Compound, Symmetry, Method, Magnetic moment [Bohr magnetons per atom]
orthorhombic potassium yttrium manganese oxide (KYMnO₄), No. 57, r²SCAN, 0.43